Simulation summary

When the aqueous cleavage of the Si-Br bond of Si(SiH3)3-Br (a cluster model of silicon after a halogen's etch) by F⁻ (no further explicit waters, etchant at 1 mol/L, direct path with no adduct) is calculated with LC-ωPBE-D3(BJ)/SMD//B3LYP-D4 (remark: this method missed its lab check; with so few waters the separated reactants lie too high, so the etchant seems too reactive), the ΔG of the reactant complex vs. separated reactants (25 °C) is 17.8 kJ/mol and the Gibbs free energy of the product complex relative to the separated reactants at 25 °C is -105.0 kJ/mol.
We ran rev-vdW-DF2 on MoO2Br2 on Si-terminated tetragonal MoSi2(112) with 7.3 preadsorbed H atoms per nm² (in-plane cell area 1.24 nm²) (remark: the surface itself rearranges; the layer rearranges into a higher form than its reference, and a lower one may exist) and found that its net Bader charge of the adsorbate is -2.73 e, its work function change upon adsorption, ΔΦ is 0.18 eV and its highest-frequency harmonic mode of the adsorbate is 646 cm-1.
We ran HSE06 ΔSCF on r2SCAN+rVV10 geometries on a surface Zn atom (bonded to 3 O, and to O of the adsorbate; 1.3 Å below the adsorbate-free surface's top heavy atom) beside the adsorbed product of the step O-H* + Sn(OMe)4 → O-Sn(OMe)3* + MeOH on hydroxylated wurtzite ZnO(0001) (5.6 bridging OH/nm²) (adsorption density 0.92 nm⁻²) (remark: its lab check passed, but had no case like this; the slab has an unscreened polarization field; the slab's own field lowers the top's lines by roughly 0.2 eV against the substrate's; its calibration, in a metal, may not carry over; the product may have lower forms) and found that its E_B(Zn 2p3/2) (adsorbate-free surface E_vac = 0, calibrated to one experimental line) is 1024.44 eV.
When interstitial K in α-quartz GeO2 in P3121 is calculated with HSE06 (remark: a lower state may be missing; a further charge may be stable; this method missed its lab check), the highest stable defect charge state is 1 e and the lowest stable charge state q is 0.00 e.
When a complex of substitutional calcium on the gallium site and a gallium vacancy in β-Ga2O3 (at Ga sites with 4 O neighbors (average 1.84 Å) and 6 O neighbors (average 2.00 Å), spin moment 1 μB in the +1 charge state and 2 μB in the 0 charge state) is calculated with r2SCAN (remark: the same atoms are lower as another defect; the spin is unsure; may be a broken-symmetry spin state; such values missed their lab check), the effective harmonic phonon energy of the q = +1 potential energy curve in the +1/0 configuration coordinate diagram is 28 meV, the relaxation energy in charge state 0, from the equilibrium geometry of charge state +1 is 0.93 eV, the Huang–Rhys factor in charge state 0, starting from the geometry of charge state +1 is 25 and the effective harmonic phonon energy of the q = 0 potential energy curve in the +1/0 configuration coordinate diagram is 30 meV.
We ran RPBE//rev-vdW-DF2 on the reaction Ru(CH3)Cp(CO)2* → Ru(CH3)(CO)2* + (Cp)* on Ru(0001) precovered with 1.9 (Cp) per nm² (1.59 nm² cell) (remark: only an estimate, as no saddle converged; the clean surface's value is doubtful; it binds differently on the clean surface) and found that its change in transition-state energy from the clean surface, with both energies relative to the gas is 0.81 eV.
We ran LAK on r2SCAN geometries on an O atom (bonded to 1 In and 3 Zn; 3.25 Å from the defect) at an O vacancy holding one H (charge +1; as H on metal; the missing O was bonded to 4 Zn; nearest metals Zn at 1.9 Å, Zn at 2.0 Å, Zn at 2.0 Å, Zn at 3.0 Å and Zn at 3.5 Å) in amorphous oxide of In and Zn in the atomic ratio 1:3 (remark: such values missed their lab check; a learned potential made the glass; the sign means little, as η is near 1) and found that its ¹⁷O quadrupolar coupling constant C_Q is -1.44 MHz.
We ran r2SCAN on an O atom (bonded to 1 Ga and 3 Zn at 1.89 to 2.11 Å) in a-In–Ga–Zn–O with cation ratio In:Ga:Zn = 2:3:1 (defect-free, melt-quenched sample 6) (remark: such values missed their lab check; a learned potential made the glass) and found that its ¹⁷O quadrupolar coupling constant C_Q is 2.67 MHz and its EFG asymmetry parameter η is 0.55.